| crystal | symmetry | case | method | result |
|---|---|---|---|---|
| copper zinc gallium sulfide CuZn$_2$GaS$_4$ | I$\bar{4}$2m | +1.5% uniaxial strain along [001], other dimensions held | PET-OMat-S (machine-learned potential) | strain energy 1.409 meV atom⁻¹; uniaxial stress σ (positive in tension) 1.502 GPa |
| Ge$_2$SiN$_4$ | Cc | -4.5% biaxial strain in the (010) plane | DFT (PBEsol) | a-axis lattice constant 6.449 Å; unit-cell parameter b 9.748 Å; c 5.545 Å; mass per unit volume 5.361 g/cm³; mean NN distance 1.758 Å; shortest center-to-vertex distance in the Si coordination polyhedron 1.720 Å |
| rhenium tungsten titanium telluride Re$_2$WTiTe$_8$ | Pm | at 1.5 GPa | PBE+D3(BJ) | atomic volume 23 Å3/atom |
| Ir$_3$PdGeSi$_3$ | Pm | - | PET-OMat-S (machine-learned potential) | ΔH$_f$ -0.6 eV atom⁻¹ |